DFT results

Ba4As2O (space group I4mm), (100) surface, 10.1 Å film / SCAN+rVV10 / EA: 1.47 eV
La2BiTe (space group R-3m, rhombohedral), (11-20) face, 4.6 Å film / DFT-PBEsol / E_vac − E_F: 3.06 eV